Simulation summary

PBE barriers and bonds in kinetic Monte Carlo predicts that the Au film grown at 260 K and 0.003 ML/s on the Pd(100) substrate strained by −2% has a log₁₀ of the island number density in cm⁻² of 12.71 and a bare seed fraction at 1 ML of 3.61 %.
PBE barriers and bonds in kinetic Monte Carlo gives Pd on Pd(100), at 325 K and 0.003 ML/s a log₁₀ of the island number density in cm⁻² of 12.89 and a bare seed fraction at 1 ML of 15.2 %.